First-principles data

Crystal & Symmetry & Method & Mean electron mass [m_e] \\
\hline
CsAcF4 & P4/mmm & r²SCAN & 0.54 \\
Ca$_{2}$PtO$_{4}$ & Cmmm & LDA & 1.16 \\